Computed values

Compound  Symmetry  Case  Functional  Remark  Result
MoRu6Al5  Immm  (001) surface, 6.3 Å film  DFT-PBEsol  -  density of states within about 0.2 eV of the Fermi level 0.807 states/eV per atom
LaSc5Rh4  P4/mmm  -  DFT-r2SCAN  doubtful  density of states within about 0.2 eV of the Fermi level 0.578 states/eV per atom
RhCu5  -  (010) film, thickness ≈ 7 Å, Ni substituted for the outermost Cu  DFT-HSE06  -  density of states within about 0.2 eV of the Fermi level 0.233 states/eV per atom; spin polarisation near the Fermi level -12.49 %; largest spin moment on one atom 1.114 μB
Ti2InAl  P4/mmm  -  v2-sregTM  -  density of states within about 0.2 eV of the Fermi level 0.815 states/eV per atom; mean Fermi velocity 3.139 10⁵ m/s
SrNiCuSi(11-20) surface  P-6m2  8.1 Å thick film  DFT-PBEsol  -  density of states within about 0.2 eV of the Fermi level 0.659 states/eV per atom
TiV2Ir  Ama2  -  vdW-DF-C09  -  density of states within about 0.2 eV of the Fermi level 0.757 states/eV per atom
Ba3Sr2In4(10-11) surface  P-3m1  18.4 Å thick film  WC  -  density of states within about 0.2 eV of the Fermi level 0.725 states/eV per atom
TiPt2Cu(110) surface  P4/mmm  9.1 Å thick film  DFT-PBEsol  -  density of states within about 0.2 eV of the Fermi level 0.400 states/eV per atom
Mg3La3PdIn2  -  (10-10) film, about 13 Å thick (on the ordered crystal's own axes)  optB86b-vdW  -  density of states within about 0.2 eV of the Fermi level 1.151 states/eV per atom
SrCuPtGe2(100) surface  I-4m2  6.4 Å thick film  DFT-HSE06  doubtful  density of states within about 0.2 eV of the Fermi level 0.404 states/eV per atom
IrIn  C2/m  -  DFT-r2SCAN  -  density of states within about 0.2 eV of the Fermi level 0.565 states/eV per atom
YScAsTe(11-20) surface  R3m  10.0 Å thick film  DFT-HSE06  -  density of states within about 0.2 eV of the Fermi level 0.188 states/eV per atom
Y5TeSe5(100) surface  C2/m  12.2 Å thick film  DFT-r2SCAN  -  density of states within about 0.2 eV of the Fermi level 0.398 states/eV per atom
V3Cu  Cmmm  -  r²SCAN+D3(BJ)  -  density of states within about 0.2 eV of the Fermi level 0.858 states/eV per atom; mean Fermi velocity 3.494 10⁵ m/s
TiTaSn  -  (001) film, thickness ≈ 7 Å, Al substituted for the outermost Sn  DFT-HSE06  -  density of states within about 0.2 eV of the Fermi level 1.074 states/eV per atom
TiCoAl2(11-20) surface  R3m  4.3 Å thick film  DFT-r2SCAN  -  density of states within about 0.2 eV of the Fermi level 0.870 states/eV per atom
BaSrMgIn(110) surface  F-43m  8.8 Å thick film  DFT-r2SCAN  doubtful  density of states within about 0.2 eV of the Fermi level 0.879 states/eV per atom
AgAl  -  (100) film, ~9 Å slab cut parallel to {110} of the cubic parent structure, with Ga occupying the outermost Al sites  vdW-DF2  doubtful  density of states within about 0.2 eV of the Fermi level 0.366 states/eV per atom
LaRhGe  I41md  (110) surface, 12.2 Å film  DFT-HSE06  -  density of states within about 0.2 eV of the Fermi level 0.513 states/eV per atom
Hf4InGaN2(11-20) surface  P-6m2  8.0 Å thick film  r²SCAN+SOC  doubtful  density of states within about 0.2 eV of the Fermi level 0.484 states/eV per atom
Ca2Ni2Ge  C2/c  -  DFT (LDA)  -  density of states within about 0.2 eV of the Fermi level 0.572 states/eV per atom
NbWMo3(110) surface  I4mm  6.7 Å thick film  DFT-PBEsol  -  density of states within about 0.2 eV of the Fermi level 1.034 states/eV per atom
V2Al3  P4/m  -  optB86b-vdW  -  density of states within about 0.2 eV of the Fermi level 0.712 states/eV per atom
Ba2Zn  -  (110) film, about 12 Å thick, with Hf for the outermost Ba  DFT-r2SCAN  -  density of states within about 0.2 eV of the Fermi level 0.951 states/eV per atom
CoPt3(11-20) surface  R-3m  8.2 Å thick film  DFT-PBEsol  -  density of states within about 0.2 eV of the Fermi level 1.383 states/eV per atom; spin polarisation near the Fermi level -25.10 %; largest spin moment on one atom 2.140 μB
Hf3Zr2C5  I4/mmm  -  DFT-r2SCAN  -  density of states within about 0.2 eV of the Fermi level 0.118 states/eV per atom
L21 MnRh2Al(110) surface  -  8.4 Å thick film  DFT-HSE06  -  density of states within about 0.2 eV of the Fermi level 0.223 states/eV per atom; spin polarisation near the Fermi level -30.81 %; largest spin moment on one atom 4.405 μB
HfRhCoGa(110) surface  F-43m  6.5 Å thick film  DFT-PBEsol  -  density of states within about 0.2 eV of the Fermi level 0.651 states/eV per atom; largest spin moment on one atom 0.000 μB
WPtAu  P4/nmm  -  vdW-DF-cx  -  density of states within about 0.2 eV of the Fermi level 0.436 states/eV per atom
Mn2CoZn(110) surface  F-43m  8.0 Å thick film  TASK  -  density of states within about 0.2 eV of the Fermi level 0.530 states/eV per atom; spin polarisation near the Fermi level -50.42 %; largest spin moment on one atom 4.102 μB
MgLaGa2Al(100) surface  I-4m2  6.5 Å thick film  v2-sregTM  -  density of states within about 0.2 eV of the Fermi level 0.762 states/eV per atom
BaPt2Zn4  -  (100) film, about 8 Å thick (on the ordered crystal's own axes), with Cd for the outermost Zn  DFT (LDA)  -  density of states within about 0.2 eV of the Fermi level 0.335 states/eV per atom